formula; symmetry; system; experimental value; method; remark; result
H2(a) + Cl(a) → HCl(a) + H(a) on W(110); -; -; -; optB88-vdW//rev-vdW-DF2; not checked against measurements; reaction energy with each species adsorbed separately 1.32 eV
adsorbed Ta(CH3)2Cl2 on Al-terminated Al3Ta(110); -; -; -; optB88-vdW//rev-vdW-DF2; the same calculation in rev-vdW-DF2 missed its lab check; formation energy taking Ta(s), CH4(g), HCl(g) and H2(g) as the reference states -2.08 eV
SiFI3 on the Ru/Si-terminated CsCl-type RuSi(110) surface; -; -; -; detailed balance with unit sticking on r2SCAN+rVV10//rev-vdW-DF2; "the same calculation in rev-vdW-DF2 missed its lab check on binding energies; some starts fell apart, so it may be short-lived"; "log10 of the rate constant for desorption in s⁻¹ at 200 °C 5.1; log10 of the rate constant for desorption in s⁻¹ at 300 °C 7.2; log10 of the rate constant for desorption in s⁻¹ at 400 °C 8.6"
hydrogenated amorphous silicon nitride (a-SiN:H, 20 at.% H, Si44N62H26 supercell); -; reaction Si-N + HF → Si-F + H-N of one molecule with one Si-N bond, at one 1.86 Å bond picked for a low product, with the attacked Si bonded to 4 N, and the leaving N to 3 Si at angles of 120° and 128° to the bond, with the molecule beside it, before it reacts; -; r2SCAN+rVV10; the glass is a bond-switching model; "partial charge of the attacked silicon from Bader analysis 3.06 e; Bader charge of the leaving nitrogen -2.28 e; Bader charge q of the F from the incoming molecule -0.82 e; net Bader charge on the transferring H 0.72 e"
amorphous InGaZnO4 (cooled at 270 K/ps); -; "In atom (bonded to 4 O; 2.98 Å from the defect) at an O vacancy holding one H (charge -1; as H on metal; the missing O was bonded to 2 In and 2 Ga; nearest metals Ga at 1.8 Å, Ga at 2.3 Å, In at 2.5 Å, Zn at 3.4 Å and In at 3.5 Å)"; -; LAK on r2SCAN geometries; "such values missed their lab check, which had only other elements; a learned potential made the glass; the structure isn't a minimum in HSE06; it may ionize in a larger cell; metals trap two of the electrons, and in HSE06 such forms are almost never as stable as charge +1; includes a lasting rearrangement of the glass"; nuclear quadrupole interaction constant C_Q(¹¹⁵In) 226 MHz
pristine TiN(100); -; "reaction [C4H9S]* + MoO2Br2 → Br* + [C4H9S]MoO2Br* at a full inhibitor layer of butanethiol (bound by BuSH → C4H9S* + ½ H2; 5.6 per nm²), less one molecule per cell,, 1.78 nm² cell, gas at 10 Pa"; -; transition-state theory on r2SCAN+rVV10; "not checked against measurements; a higher saddle may lie on the way; from a constrained structure, not a true saddle; in the adsorbed product the ligand only bridges to the surface; other bonds change too; the reference layer relaxed to a lower form; the top may be a constrained point on the way into the layer; with estimated vibrations"; log10 of the reverse rate constant in s⁻¹ at 400 °C -1.3
fcc Cu(110) surface with 1 ML of O adsorbed in a (1×1) structure; -; primitive surface cell; -; DFT (r2SCAN); the layer's order was imposed; d(Cu–O), mean over bonds between added atoms and substrate 1.91 Å
LiNi2Sn; Fm-3m; r2SCAN structure; -; LAK + Boltzmann transport with a constant mean free path; "the same calculation in r2SCAN missed its lab check; the lattice has imaginary phonons at 295 K in one or more functionals"; weak-field ordinary Hall coefficient at 295 K 0.117 ×10⁻¹⁰ m³/C
an isolated pair of neutral Mg and Ge atoms; -; lowest electronic state found, spin-unrestricted; -; scalar-relativistic r2SCAN; -; "expectation value of the total spin-squared operator S² at r = 1.1 Å 2.01; expectation value of the total spin-squared operator S² at r = 1.2 Å 2.01; expectation value of the total spin-squared operator S² at r = 1.3 Å 2.01; expectation value of the total spin-squared operator S² at r = 1.4 Å 2.01; expectation value of the total spin-squared operator S² at r = 1.5 Å 2.10; expectation value of the total spin-squared operator S² at r = 1.6 Å 2.12"
4H-silicon carbide; -; substitutional Cr impurity at the Si site (Cr_Si), in its lowest form at each charge; SiC (4H, P63mc): defect level below the conduction band = 0.74 eV (for Cr, acceptor); DFT (r2SCAN); not checked against measurements; "charge-state transition level (0/−) referenced to the VBM 2.23 eV; pressure coefficient of the energy separation from the VBM up to the (0/-1) level 11 meV/GPa; ∂(E_CBM − ε(0/-1))/∂P -9 meV/GPa"
third intermediate in the aqueous cleavage of the Si-N bond of Si(NH2)3-NHSiH3 (a cluster model of silicon nitride) by water (helped by ethylenediamine); -; "3 further explicit waters, etchant at 1 mol/L, associative path; at this point: adduct"; -; ωB97M-V/SMD//B3LYP-D4; -; "Wiberg bond order between the central Si and the leaving N 0.74; IAO partial charge of the central Si 1.72 e; IAO-derived partial atomic charge on the N being displaced -1.18 e; WBI(Si–O, new bond) 0.61"
gaseous NbS; -; name: niobium monosulfide; -; ωB97M-V//ωB97X-D3(BJ); -; spin multiplicity of the ground state 4
gaseous MoH(CO)⁺; -; quintet, cation of: carbonylhydridomolybdenum; -; ωB97X-D3(BJ); -; zero-point energy 0.349 eV
tetragonal Hf0.5Zr0.5O2:Ti (P42/nmc, Ti at 6.25% of cations); -; clamped to the polar phase's (001) plane at -2% biaxial strain, in its own lowest orientation, one quasi-random Hf15Zr15Ti2O64 cell; -; DFT (PBEsol); the same calculation in r2SCAN+rVV10 missed its lab check; energy relative to the polar orthorhombic Pca2_1 film 39.5 meV per formula unit
ordered Hf0.5Zr0.5O2; P2_1; substitutional Ge impurity at the Hf site (Ge_Hf), an ordered alloy, in the growth that favours it most, with chemical potentials relative to the elements of -3.38 eV for Ge and -9.21 eV for Hf; -; r2SCAN with HSE06 band edges + a polaron self-interaction correction; not checked against measurements; ΔEf(q = +1) with the Fermi energy at the VBM 0.40 eV
amorphous Al2O3 with 7.2 OH per nm²; -; "reaction [C6H5S]* + Mo(CO)6 → [C6H5S]Mo(CO)5* + CO at a full inhibitor layer of benzenethiol (bound by PhSH + OH* → C6H5S* + H2O; 2.7 per nm²), less one molecule per cell,, 1.11 nm² cell"; -; optB88-vdW//r2SCAN+rVV10; "not checked against measurements; one patch of a glass that a learned potential made; the slab has a lower form"; "ΔE‡ relative to the separated reactants 0.16 eV; transition-state energy relative to the adsorbed state 0.98 eV; energy of the adsorbed products relative to the separated reactants -0.45 eV; reaction energy between isolated reactants and isolated products -0.24 eV"